DFT results

Formula	Space group	System	Theory	Remark	Pressure coefficient of the transition level's height above the valence band (0/-1) [meV/GPa]	Pressure coefficient of the transition level's depth below the conduction band (0/-1) [meV/GPa]
quartz (O2Si)	#154	mercury-for-silicon substitution (Hg_Si), in its lowest form at each charge	hybrid DFT (HSE06)	a doubtful state; depends on the cell's size; not checked against measurements	-127	232